Calculated properties

DD-PBE0 gives an O-O dimer formed by self-trapped holes (peroxide, defect charge +2) in a-Ga2O3 (on atoms within a few Å of an O site at the top of the valence band, originally bonded to Ga at 1.80 Å, Ga at 1.87 Å, Ga at 2.13 Å, Fermi level at the conduction band minimum, against the perfect film) (remark: a learned potential made the glass; not checked against measurements, and a related check on crystals missed; one site in one model) an E_form, charge state +2 of 6.48 eV.